{"formula": "bare monoclinic HfO2(001)", "case": "Hf atom (bonded to 4 Cl, and to 2 O of the surface) of intact adsorbed HfCl4, coverage 0.95 per nm²", "xc": "PBEsol ΔSCF on r2SCAN+rVV10 geometries", "remark": "its lab check passed, but had no case like this; the surface is metastable, as it has a lower form; partly dissociated, with a bond stretched by over 18%; a bond of the surface opens; less sure for a transition metal in a compound", "core-level Hf 4f7/2 binding-energy shift (relative to the substrate's own line) [eV]": 0.26}